DFT results

With PET-OMAD-S (machine-learned potential), we obtain for Ga₇N₄P₃ (R3m, no. 160) a volume of 14.8 Å³ per atom.
Calculations on cadmium mercury sulfide (Cd₄HgS₅) (I4̄, no. 82) with DFT (PBEsol) yield a volume of 24.8 Å³ per atom.
With EAM (force field), we obtain for NiCu3 (Cmmm) a volume of 11.7 Å³ per atom.
Calculations on hafnium zirconium titanium oxide (HfZr₂TiO₈) (Cmm2, no. 35) (under biaxial strain of -4.5% in the (001) plane) with PET-OMAD-S+D3(BJ) (machine-learned potential) yield a volume of 11.2 Å³ per atom.
Calculations on manganese cobalt chromium oxide (Mn₇CoCr₄O₁₆) (C222, no. 21) with PBE+U yield a volume of 11.4 Å³ per atom.
Calculations on B₂NP (P3m1, no. 156) (uniaxial strain ∥ [11̄00]: -1%) with DFT-LDA yield a volume of 8.5 Å³ per atom.
Calculations on ZrMoN2 (P-6m2) (+1% biaxial strain in the (0001) plane) with r2SCAN meta-GGA yield a volume of 13.0 Å³ per atom.
Calculations on Tm3Fe13B2 (P6/mmm) with DFT (PBE) yield a volume of 13.2 Å³ per atom.